First-principles data

1. aqueous cleavage of the Si-Si bond of SiH2-SiH2 in the ring SiH2(SiH2)5 (a cluster model of amorphous silicon) by HF, associative pathway, 3 additional explicit waters, etchant concentration 1 mol/L: r2SCAN-D4/SMD//B3LYP-D4 (remark: this method missed its lab check) Gibbs energy of the reactant complex relative to the separated reactants (25 °C) 27.5 kJ/mol, Gibbs energy of the intermediate relative to the separated reactants (adduct, 25 °C) 77.2 kJ/mol, Gibbs energy of the second transition state relative to the separated reactants (Si-Si breaks and H transfer, 25 °C) 100.5 kJ/mol, Gibbs energy of the product complex relative to the separated reactants (25 °C) -26.4 kJ/mol
2. a-GaZnO (Ga:Zn = 1:1), Ga atom (neighbours O at 1.83 and 1.89 Å; H at 1.56 Å; nearest metal Zn at 2.54 Å; 1.56 Å from the defect) with the most spin in its sphere at an O vacancy with one H 2.5 Å away (charge 0; as H on metal; the missing O was bonded to 1 Ga and 2 Zn; the metals nearest to the vacant site are Ga at 1.6 Å, Zn at 1.7 Å, Zn at 2.3 Å, Ga at 3.2 Å and Ga at 3.4 Å): HSE06 on r2SCAN geometries (remark: a learned potential made the glass; this form is never the stable one in HSE06) net s spin on the atom (in its PAW sphere) 0.040 electrons, net p spin on the atom (in its PAW sphere) 0.123 electrons, net d spin on the atom (in its PAW sphere) 0.014 electrons
3. outward O diffusion at Pd(111), 10.1 at./nm² of adsorbed O (6 per simulation cell), weakest-bound atom migrating from the deeper (2.15–4.3 Å) to the shallower (≤ 2.15 Å) subsurface region, most stable site in each, others as surface spectators: RPBE on rescaled rev-vdW-DF2 geometries (remark: not checked against measurements; the saddle leads to a state with another adatom moved) overall barrier (without zero-point energy) 0.42 eV
4. α-quartz SiO2 (P3221), Zr on Si's site next to interstitial K, charge +1, atom: Zr with 4 O at 1.93 to 1.96 Å, part of the defect: DFT (r2SCAN) Bader charge of Zr (ground state) 2.63 e
5. amorphous In-Zn oxide (In:Zn = 1:1), In atom (bonded to 5 O; to 6 O without the defect; 2.68 Å from the defect) at an O vacancy (charge +2; the missing O was bonded to 4 In; nearest metals In at 1.7 Å, In at 2.5 Å, In at 2.7 Å, In at 2.7 Å and Zn at 3.5 Å): HSE06 on r2SCAN geometries (remark: such values missed their lab check, which had only other elements; a learned potential made the glass; the structure isn't a minimum in HSE06) quadrupole coupling C_Q of ¹¹⁵In 106 MHz
6. dissociation of adsorbed Si₃H₈ into adsorbed SiH₃SiHSiH₃ and H on the Br-covered, Si-terminated NbSi₂(10-12) surface (6.5 Br nm⁻²), 1.53 nm² of surface per periodic cell: RPBE//rev-vdW-DF2 (remark: not checked against measurements; the surface itself rearranges; an adsorbed state may be short-lived; the layer rearranges into a higher form than its reference, and a lower one may exist) reaction energy (each species adsorbed separately) 0.91 eV
7. a rearranged form of bare β-Si3N4(0001), after replacing 2.7 N per nm² by 3 Br each, 1.50 nm² cell: HSE06//r2SCAN+rVV10 (remark: a rebuilt layer, which a real surface needn't reach) highest occupied level of the slab's upper half (relative to vacuum) -7.02 eV, lowest unoccupied level of the slab's upper half (relative to vacuum) -2.29 eV
8. one H₂O impurity, intact or dissociated to a hydroxyl pair, in a-Ga-Zn-O (Ga:Zn = 5:1), at a site beside a void where it rests at charge 0 as a whole molecule, with O bonded to Ga at 2.14 Å, Fermi level at the conduction band minimum, against water vapour: DFT (r2SCAN) (remark: a learned potential made the glass; not checked against measurements, and a related check on crystals missed; without dispersion; one site in one model) formation energy (charge 0) -0.46 eV
9. Ca_i in a-SiCN:H ([H] = 21 at.%), charge state 0, averaged over the lowest-energy site in each cell: DFT (r2SCAN) (remark: the glass is a bond-switching model; the guest binds to a flaw of the glass in some cells) Bader charge of Ca 1.57 e, net spin moment 0.0 μB
10. bare monoclinic HfO2(001), F atom (bonded to W, and to 2 Hf of the surface; one of 2 alike) of intact adsorbed WF6, coverage 0.95 per nm²: r2SCAN on r2SCAN+rVV10 geometries (remark: the surface is metastable, as it has a lower form; at best metastable, as a reacted form is lower; a bond of the surface opens) Bader charge of F (ground state) -0.74 e, Bader charge of F (with the core hole, counting its charge) -0.04 e, adsorbate's gain of Bader electrons with the core hole (which overstates the charge transfer) 0.24, range of the initial-state F 1s shifts over the like atoms (highest less lowest) 0.06 eV
11. diamond (carbon), tungsten on a lattice site, charge +1, spin 1/2, about D2d symmetry, nucleus: C with 4 C at 1.54 to 1.56 Å, 2.96 Å from the atom with the most spin, mean of 8 alike: DD-PBE0 on HSE06 geometries isotropic ¹³C hyperfine coupling a 1.15 MHz, axial ¹³C hyperfine coupling b (A∥ = a + 2b) 0.72 MHz, net spin on the atom (in its Voronoi cell) 0.003 electrons
12. GaN(0001) with F at three quarters of a monolayer relative to the top Ga layer, ligand transfer F* + TiCl4 → Cl* + TiFCl3, which hands Cl to a top Ga atom (originally bonded to 3 N and 3 F), simulation cell with a 1.40 nm² cross-section parallel to the surface: rev-vdW-DF2//r2SCAN+rVV10 (remark: r2SCAN+rVV10 missed its lab check on barriers; a higher saddle may lie on the way; a lower path may exist; other bonds change too; the polar slab has an unscreened field; the saddle may be that of another motion) activation barrier (from the adsorbed state) 0.41 eV, transition-state energy (relative to the separated reactants) -1.61 eV, reverse barrier (from the adsorbed products) 0.08 eV
13. dissociation of adsorbed Si₃H₈ into adsorbed SiH₃SiH₂SiH₂ and H on the I-covered, Si-terminated TaSi₂(10-12) surface (6.5 I nm⁻²), 1.53 nm² of surface per periodic cell: optB88-vdW//rev-vdW-DF2 (remark: the same calculation in rev-vdW-DF2 missed its lab check on clean surfaces' barriers; the surface itself rearranges; an adsorbed state may be short-lived; it may split as it lands; the search may have missed a lower arrangement of the layer; the barrier may be far too high, as the top wasn't joined to the reactant; no saddle, as the path falls straight to the products; further bonds break past the saddle) energy of the proposed path's top above the adsorbed reactant 2.19 eV
14. (0001)-oriented AlN with three-quarters of a monolayer of fluorine atoms, referenced to the topmost aluminum layer, C atom (bonded to 3 H and Al, and to Al of the surface) of intact adsorbed AlMe2Cl, 1.00 nm⁻² coverage: r2SCAN ΔSCF on r2SCAN+rVV10 geometries (remark: not checked against measurements; the slab has an unscreened polarization field; at best metastable, as a reacted form is lower; a bond of the surface opens) core-level C 1s binding-energy shift (relative to C bonded to 3 H and Al in gaseous AlMe2Cl) 0.35 eV, initial-state part of the C 1s shift (relative to C bonded to 3 H and Al in gaseous AlMe2Cl) 1.78 eV, final-state (screening) part of the C 1s shift (relative to C bonded to 3 H and Al in gaseous AlMe2Cl) -1.43 eV
15. zirconia (ZrO₂) (P2₁/c), brittle cleavage parallel to the (010) crystallographic plane, baddeleyite polymorph, lattice parameters a < b < c, monoclinic angle 99°, split between atomic planes spaced by 0.08 Å to give two oxygen-terminated surfaces: HSE06 on r2SCAN geometries (remark: not checked against measurements; may depend on the slab's thickness; the slab may have begun to change phase, so it may depend on the thickness) relaxed work of separation (both faces together, in the 1×1 cell) 2.83 J/m²
16. InGaZnO4 (P2/m), Li on Zn's site next to N on O's site, with its cations ordered, on the O site with 2 Ga + 2 Zn neighbours at a mean 2.03 Å, net spin 1 μB at charge -1 and 0 μB at charge -2: DD-r2SCAN (remark: the pair isn't bound at some charges; such values missed their lab check) emission width at 0 K (hole capture at charge -2) 0.48 eV
17. IrO2 (P42/mnm), C trapped at a vacancy of Ir, C next to 3 O: DFT (r2SCAN) Bader charge of C 2.30 e, Bader volume of C 2.9 Å³
18. reaction Ni(PF₃)₄* → Ni(PF₃)₃* + PF₃* on Ni/Si-terminated NiSi(111) precovered with 3.9 I per nm², 1.54 nm² of surface per periodic cell: r2SCAN+rVV10//rev-vdW-DF2 (remark: the same calculation in rev-vdW-DF2 missed its lab check on clean surfaces' barriers; the clean surface was searched harder than the layer) energy of the transition state less that on the clean surface, both relative to the gas 0.39 eV
19. Si(100)-(2×1), with one NH2 and one H on each dimer, and every NH2 on the same side of the row, surface Si atom (bonded to 2 Si, and to O and Ru of the adsorbate; 2.4 Å below the adsorbate-free surface's top heavy atom) beside reacted RuO4 (split into ORu (on Si) and 3 × O (on Si)), coverage 0.85 per nm²: r2SCAN ΔSCF on r2SCAN+rVV10 geometries (remark: its lab check passed, but had no case like this; other products may be lower) core-level Si 2p3/2 binding energy (from the vacuum level of the adsorbate-free surface, calibrated to one measured line) 104.03 eV, core-level Si 2p3/2 binding-energy shift (relative to the substrate's own line) 0.78 eV, initial-state part of the Si 2p3/2 shift (relative to the substrate's own line) 0.58 eV, final-state (screening) part of the Si 2p3/2 shift (relative to the substrate's own line) 0.20 eV
20. reaction Ru(tmm)(CO)3* → Ru(CH2C(CH)CH2)(CO)3* + H* on Ru(10-15) precovered with 8.9 NH per nm², 1.69 nm² cell, tmm: trimethylenemethane: rev-vdW-DF2 C-H distance in the transition state (breaking bond) 1.24 Å, magnitude of the transition state's imaginary frequency (rigid slab) 460 cm-1, net Bader charge on the adsorbate in the transition state -1.08 e, zero-point correction to the forward barrier -0.14 eV
21. first transition state in the aqueous cleavage of the Si-O bond of Si(CH3)2-O in the ring Si(CH3)2O(SiH2O)3 (a cluster model of a low-k organosilicate) by F⁻, 3 further explicit waters, etchant at 1 mol/L, associative path; at this point: Si-F forms: ωB97M-V/SMD//B3LYP-D4 Si-O Wiberg bond order (bond to the leaving group) 0.68, intrinsic atomic orbital charge on the central Si 1.67 e, intrinsic atomic orbital charge on the leaving O -1.00 e, Si-F Wiberg bond order (forming bond) 0.23
22. an interstitial N2 molecule in amorphous In-Ga-Zn oxide (In:Ga:Zn = 5:1:6), at a site beside a void where it rests at charge 0 as an N2 molecule, with N bonded to no metal, and N bonded to Zn at 2.44 Å, Fermi level at the conduction band minimum, against N2 gas: HSE06 (relaxed in HSE06) (remark: a learned potential made the glass; not checked against measurements; without dispersion; one site in one model; includes a lasting rearrangement of the glass) formation energy (charge 0) 1.45 eV
23. MoO₂Cl₂ on clean 4H-SiC(11-20), coverage 0.93 × 10¹⁴ cm⁻², molecular state: r2SCAN+rVV10 (remark: partly dissociated, with a bond stretched by over 18%) shortest bond from adsorbate Cl to surface Si 2.14 Å, shortest bond from adsorbate Mo to surface C 2.05 Å, shortest bond from adsorbate O to surface Si 1.69 Å, largest change in Mo-Cl bond length on adsorption 0.434 Å, largest change in Mo-O bond length on adsorption 0.186 Å
24. adsorbate-free InP(110), etch step (*F)(*P)(*PF)2InF2 → the surface without it + InF3(g) (InF3 leaving; once the site has reacted with 3 F2), simulation cell with a 1.47 nm² cross-section parallel to the surface: ωB97M-V//r2SCAN+rVV10 (remark: not checked against measurements; a lower path may exist; it's only for a move to another site; the saddle may be that of another motion) activation barrier 0.76 eV, reverse barrier (from an intermediate) 0.73 eV